Computed values

Task: estimate the HSE06 result for the Ge_Al-Hf_Al associate in w-AlN (charge -1, spin 1/2, about Cs symmetry, nucleus: N with 4 Al at 1.89 to 1.91 Å, 3.5 Å from the atom with the most spin, mean of 2 alike).
Answer: principal component of A(¹⁴N) with the smallest absolute value 5.74 MHz, ¹⁴N principal hyperfine coupling constant (middle by magnitude) 5.80 MHz, largest-magnitude principal component of the nitrogen-14 hyperfine interaction 7.39 MHz and part of the ¹⁴N hyperfine constant a_iso due to core-electron spin polarization -0.34 MHz